GGA-PBEsol run on delafossite ScCuO2 (R-3m), +2% biaxial strain in the (10-10) plane finished: strain normal to the (10-10) plane = -1.607 %